Simulation summary

1. ScNi4P2 (P42/mnm): DFT (PBEsol) density 6.84 g/cm³, states at Fermi level 0.67 per eV per atom
2. CaNiZnSi (Cmcm): DFT (PBEsol) density 4.63 g/cm³, states at Fermi level 0.58 per eV per atom